Calculated properties

crystal & space group & method & direction-averaged hole mass m$_{h}$ (harmonic mean) [m₀] \\
\hline
rhombohedral Al$_{6}$Si$_{5}$ & R-3c & SCAN & 0.370 \\